InRu₃V₂ (P4/mmm), neutral Va_Ru defect (4-fold site), supercell size: 24 atoms by vdW-DF3-opt1 => density of states within about 0.4 eV of the Fermi energy 0.870 states/eV per atom
Y₃LaAs₄ (Cmmm), neutral v_Y defect (site 1 of 2), supercell size: 48 atoms by DFT-PBEsol => density of states within about 0.4 eV of the Fermi energy 0.239 states/eV per atom
InZrSb₂ (Amm2), Y_Zr defect, 1-in-6 replacement by r2SCAN+rVV10 => density of states within about 0.4 eV of the Fermi energy 0.356 states/eV per atom
AgCo₂Ir (R-3m), Ni_Co defect (next to 9 Co and 3 Ir), 6.25% Ni doping by DFT-PBEsol => density of states within about 0.4 eV of the Fermi energy 1.000 states/eV per atom, near-EF spin polarization -40.86 %, net spin magnetization integrated over the cell 24.99 μB, largest atomic spin magnetic moment 1.690 μB
Ba₆PN₂ (P-1), neutral Oᵢ defect, supercell size: 36 atoms by DFT-PBEsol (remark: doubtful: it relaxed to a cell whose proportions differ from the given one's by over 8%) => density of states within about 0.4 eV of the Fermi energy 0.541 states/eV per atom
GaIn₃P₂Sb₂ (Pm), Al_In defect (site 1 of 3), 1-in-12 replacement by DFT-r2SCAN => density of states within about 0.4 eV of the Fermi energy 0.082 states/eV per atom
Au₈Ca₃Si₃ (P-1) by OFR2 => density of states within about 0.4 eV of the Fermi energy 0.360 states/eV per atom
Ti2TaAg3Al6 (I4mm) by SOGGA => density of states within about 0.4 eV of the Fermi energy 0.641 states/eV per atom
Pt₃TaSe₈ (P-3m1), neutral v_Se defect (site 4 of 4), supercell size: 36 atoms by HSE06+D3(BJ) (remark: doubtful: the cells may differ in a second way, such as a distortion that only some of them made, so their differences needn't come from the stated change) => density of states within about 0.4 eV of the Fermi energy 0.134 states/eV per atom
D022 Pd₃V (I4/mmm), Ta_V defect, 1-in-8 replacement by DFT-HSE06 => density of states within about 0.4 eV of the Fermi energy 0.435 states/eV per atom, near-EF spin polarization 6.21 %, largest atomic spin magnetic moment 2.148 μB
BaLaTi2O6 (P4/mmm), Y substituting for Ba, 1 in 4 by HSEsol => density of states within about 0.4 eV of the Fermi energy 0.242 states/eV per atom
Zr₄P₃O (Cmmm) by DFT-r2SCAN => density of states within about 0.4 eV of the Fermi energy 0.511 states/eV per atom
Mo₆VTi (P4/mmm), Zr_V defect, 1-in-4 replacement by DFT-HSE06 => density of states within about 0.4 eV of the Fermi energy 0.553 states/eV per atom
Ca6ZnAl (C2/m), neutral Ca vacancy (12-fold site), 32-atom cell by DFT-HSE06 => density of states within about 0.4 eV of the Fermi energy 0.659 states/eV per atom
Ti₃ScMg₂S₈ (R-3m), neutral Sc_Ti defect, supercell size: 28 atoms by DFT-HSE06 => density of states within about 0.4 eV of the Fermi energy 0.361 states/eV per atom
Ni₄PtPdB₂ (Pm) by HSE03 => density of states within about 0.4 eV of the Fermi energy 0.448 states/eV per atom